Calculations on Zn2SnSiSb4 (I-4) (start: r²SCAN) with derived from G₀W₀@r2SCAN yield a calculated absolute offset of the G₀W₀ energy gap Eg from 0.8 eV of 0.08 eV.